First-principles data

Q: What does HSE06 give for cobalt on the iridium site (CoIr) in AlIr2Y3Mg3 (P31m) (1 in every 6 substituted) (remark: doubtful: it includes the strain energy of another functional's geometry)?
A: The ΔE_sub is 2.72 eV.

Task: estimate the r2SCAN result for zirconium on the yttrium site (ZrY) (site 2 of 2) in Pt12ScY3 (P4/mmm) (1 in every 6 substituted).
Answer: ΔE_sub -0.37 eV